DFT results

crystal & symmetry & method & formation energy [eV per atom] \\
\hline
AgScTe$_2$ & R$\bar{3}$m & r²SCAN+rVV10 & -0.87 \\
AsLi$_2$Pd & F$\bar{4}$3m & DFT-r2SCAN & -0.68 \\